Within PBEsol ΔSCF on r2SCAN+rVV10 geometries, a C atom (in a molecule with no bond to the surface; bonded to 4 C) of intact adsorbed dicobalt hexacarbonyl tert-butylacetylene on amorphous SiO2 surface at a coverage of 4.1 OH per nm² (coverage 0.69 per nm²) (remark: not checked against measurements; one small patch, and a learned potential made the glass; the surface is metastable, as it has a lower form) is found to have a core-level C 1s binding-energy shift (relative to C bonded to 4 C in gaseous CCTBA) of -0.90 eV.

Within HSE06 ΔSCF on r2SCAN+rVV10 geometries, a C atom (in C12H14Hf; bonded to 3 H and C; 1.1 Å above the adsorbate-free surface's top heavy atom) of the adsorbed product of the step O-H* + O-Hf(MeCp)2(OMe)* → (O)2Hf(MeCp)2* + MeOH (earlier: Hf(MeCp)2Me(OMe) binds at O-H and loses Me as CH4) on OH-terminated m-HfO2(-111) (terminal OH: 2.3 nm⁻², bridging OH: 2.3 nm⁻²) (coverage 0.76 per nm²) (remark: not checked against measurements; the product may have lower forms) is found to have a core-level C 1s binding-energy shift (relative to C bonded to 3 H and C in gaseous Hf(MeCp)2Me(OMe)) of -0.13 eV.